{"compound": "InP(110) (clean surface)", "system": "surface P atom (bonded to 3 In, and to In of the adsorbate; 0.1 Å below the adsorbate-free surface's top heavy atom) beside reacted InMe3 (split into C2H6In (on In and P) and CH3 (on P)), coverage = 0.68/nm2", "method": "r2SCAN ΔSCF on r2SCAN+rVV10 geometries", "remark": "its lab check passed, but had no case like this; other products may be lower", "core-level P 2p3/2 binding energy (from the vacuum level of the adsorbate-free surface, calibrated to one measured line) [eV]": 133.42, "core-level P 2p3/2 binding-energy shift (relative to the substrate's own line) [eV]": 0.10, "initial-state part of the P 2p3/2 shift (relative to the substrate's own line) [eV]": 0.03, "final-state (screening) part of the P 2p3/2 shift (relative to the substrate's own line) [eV]": 0.07}